Simulation summary

rhombohedral AgSbTe2 (10-14) surface, terminated by AgSbTe2 over AgSbTe2
functional: r2SCAN+rVV10
outward displacement of the outermost Te atoms relative to the slab centre: -0.04 Å
outward displacement of the outermost Ag atoms relative to the slab centre: -0.12 Å
outward displacement of the outermost Sb atoms relative to the slab centre: -0.03 Å